Within r2SCAN shifted to the HSE06 gap+SOC, hexagonal lithium calcium bismuth antimonide Li<sub>3</sub>Ca<sub>3</sub>Bi<sub>2</sub>Sb (P-62m) is found to have a computed onset above band gap of 0.14 eV, an onset of direct absorption at 10 per μm of 2.09 eV, a direct absorption at 589 nm of 11 per μm and an efficiency of an ideal solar cell 0.5 μm thick by direct absorption of 26.0 %.
Within r2SCAN+rVV10 shifted to the HSE06 gap, orthorhombic cesium gold bismuth phosphide Cs<sub>4</sub>Au<sub>2</sub>BiP (Amm2) is found to have a computed onset above band gap of 0.21 eV, an onset of direct absorption at 10 per μm of 2.00 eV, a direct absorption at 589 nm of 14 per μm and an efficiency of an ideal solar cell 0.5 μm thick by direct absorption of 23.8 %.